Computed values

Compound; Case; Theory; Remark; Result
OH-covered Si-terminated ZrSi₂(021) (c < a < b setting); simulation cell of 0.92 nm² in the surface plane; r²SCAN+rVV10//rev-vdW-DF2; "not checked against measurements; the surface itself rearranges; at best metastable in rev-vdW-DF2; may be far too high, as forms that rebuild the surface were set aside"; average formation energy per adsorbate with respect to H₂O and H₂ gases, 17.5 adsorbates/nm² -1.10 eV
(CH₃)₃CN(ads) layer on hex-MoSi₂(10-11) (Si-term.); simulation cell of 1.78 nm² in the surface plane; optB88-vdW//rev-vdW-DF2; "not checked against measurements; the surface itself rearranges; may be far too high, as forms that rebuild the surface were set aside"; mean formation energy per adsorbate at 4.5 per nm², referenced to CH₄(g), NH₃(g) and H₂(g) 2.59 eV
adlayer of dmpd on Ru(10-11); 0.93 nm² cell, dmpd: 2,4-dimethylpentadienyl; r²SCAN+rVV10//rev-vdW-DF2; "not checked against measurements; a forced packing, past saturation"; average formation energy per adsorbate with respect to CH₄ and H₂ gases, 3.2 adsorbates/nm² 5.86 eV
an adlayer of atomic C on Al-terminated γ-TiAl(110); 1.37 nm² cell; optB88-vdW//rev-vdW-DF2; not checked against measurements; average formation energy per adsorbate with respect to CH₄ and H₂ gases, 0.7 adsorbates/nm² 1.18 eV
an adlayer of NH on Si/Ti-terminated C54-TiSi2(131) (axes a < b < c); 1.11 nm² cell; r²SCAN+rVV10//rev-vdW-DF2; "not checked against measurements; the surface itself rearranges; at best metastable in rev-vdW-DF2; a forced packing, past saturation"; average formation energy per adsorbate with respect to NH₃ and H₂ gases, 17.2 adsorbates/nm² -0.29 eV
an adlayer of Al(CH3) on Ni(111); 0.85 nm² cell; RPBE//rev-vdW-DF2; "not checked against measurements; the surface itself rearranges; at best metastable in rev-vdW-DF2"; ΔEf per adsorbate at 13.0 nm^-2 vs. Al(s), CH₄(g), H₂(g), mean 0.86 eV
BH(ads) on Mo(321); simulation cell of 1.11 nm² in the surface plane; RPBE//rev-vdW-DF2; -; "average formation energy per adsorbate with respect to BH₃ and H₂ gases, 0.9 adsorbates/nm² -1.76 eV; average formation energy per adsorbate with respect to BH₃ and H₂ gases, 2.7 adsorbates/nm² -1.75 eV; average formation energy per adsorbate with respect to BH₃ and H₂ gases, 5.4 adsorbates/nm² -1.72 eV; average formation energy per adsorbate with respect to BH₃ and H₂ gases, 8.1 adsorbates/nm² -1.63 eV; average formation energy per adsorbate with respect to BH₃ and H₂ gases, 10.8 adsorbates/nm² -1.62 eV; average formation energy per adsorbate with respect to BH₃ and H₂ gases, 13.5 adsorbates/nm² -1.57 eV"
atomic I adlayer on Si-terminated NbSi₂(10-12); simulation cell of 1.53 nm² in the surface plane; optB88-vdW//rev-vdW-DF2; "not checked against measurements; the surface itself rearranges"; "integral formation energy per adsorbate at 6.5 nm⁻², referred to gaseous I2 -1.48 eV; integral formation energy per adsorbate at 7.8 nm⁻², referred to gaseous I2 -1.26 eV"